DFT results

At the DFT (r2SCAN) level, Ba2CuTaTe5 in Pm shows an average volume per atom of 34.7 A^3/atom.
At the r2SCAN+U level, Sc6FeCu5O13 in P3m1, No. 156 shows an average volume per atom of 12.7 A^3/atom.
At the r2SCAN+U level, CrGaFe2O6 in R3, No. 146 shows an average volume per atom of 9.9 A^3/atom.
At the r2SCAN+U+rVV10 level, Mn2CoS3 in I-42d, No. 122 shows an average volume per atom of 20.9 A^3/atom.
According to DFT (r2SCAN), Be4VNb3B4 in P-6m2, No. 187 has an average volume per atom of 9.7 A^3/atom.
At the DFT (r2SCAN) level, FeSi3 in Cmmm, No. 65 shows an average volume per atom of 13.3 A^3/atom.
At the DFT (r2SCAN) level, RuCo2La2 in C2/m, No. 12 shows an average volume per atom of 22.2 A^3/atom.
According to r2SCAN+rVV10, InNi2Sb3 in P3, No. 143 has an average volume per atom of 22.8 A^3/atom.
According to DFT (r2SCAN), WLaBa3As5 in P-1, No. 2 has an average volume per atom of 32.6 A^3/atom.
At the DFT (r2SCAN) level, Au3Mn2Si in P4/nmm, No. 129 shows an average volume per atom of 16.1 A^3/atom.
According to DFT (r2SCAN), Y5C in C2/m, No. 12 has an average volume per atom of 28.9 A^3/atom.
At the DFT (r2SCAN) level, Mg5Ni2RuO8 in I4/mmm shows an average volume per atom of 9.3 A^3/atom.